BaLa2O4 (R-3m, #166), ion: O, by: vacancy, directions: 1 by a learned potential (on structures that it relaxed and DFT didn't) -> migration barrier for O by vacancies along the easiest path, by a learned potential 0.79 eV
La4LuON4 (C2/m, #12), (001) face by r2SCAN+rVV10 -> work function 2.65 eV
RbB4CN3 (C2/c, #15) by r2SCAN meta-GGA -> net moment 0.00 μB/atom
CuMo3S4 (P-1) by r2SCAN meta-GGA -> volume 17.1 Å³/atom